WC gives Ti4NiRh [P4/mmm] a computed band gap of 0.00 eV.
DFT (PBEsol) gives MgHg4Se2Te3 [R3m, No. 160] a computed band gap of 0.00 eV.
RS-DDH predicts that K2Na3Br5 [C2/m, No. 12] has a computed band gap of 6.91 eV.
AM05 gives In4NAs3 [Pmm2, No. 25] ((001) plane strained biaxially by -0.75%) a computed band gap of 0.00 eV.
DFT (PBEsol) gives CaLa2O4 [Fd-3m, No. 227] a computed band gap of 3.79 eV.
HSE03 predicts that PdPtSi2 [P4mm, No. 99] (under uniaxial strain of -1% in the [100] direction) has a computed band gap of 0.00 eV.
HSE06 hybrid DFT predicts that Cd3Zn3Se5Te [P3m1, No. 156] has a computed band gap of 1.35 eV.
M08-HX gives SbSc3S4Te2 [Cm] a computed band gap of 4.93 eV.
HSE06 hybrid DFT gives Mg2Sn5ZnO8 [P4mm, No. 99] a computed band gap of 1.38 eV.
HISS gives Ni2AgCu5 [C2/m, No. 12] ((010) plane strained biaxially by +1%) a computed band gap of 0.00 eV.
DD-RSH-CAM gives SrO2 [I4/mmm] (at 3 GPa) a computed band gap of 6.59 eV.
B3PW91 predicts that C2H12B2N2 [P21/c, No. 14] has a computed band gap of 8.04 eV.
r²SCAN+D3(BJ)-ATM gives Cu3ScAl2Se6 [C2, No. 5] a computed band gap of 1.73 eV.
HSEsol gives CrV3P4 [Pm, No. 6] ((001) plane strained biaxially by -1%) a computed band gap of 0.00 eV.
HISS gives LaYMn4Si4 [Cmmm, No. 65] a computed band gap of 0.00 eV.
r²SCAN+SOC predicts that W2Ru5 [R-3m, No. 166] ((0001) plane strained biaxially by +2.4%) has a computed band gap of 0.00 eV.